Calculated properties

When Sb replacing Se in a sheet of WMoS3Se (site fraction 1/6) is calculated with GGA-PBEsol, the calculated max. energy gap near EF is 1.474 eV and the calculated energy separation between the highest filled and lowest empty states is 0.000 eV.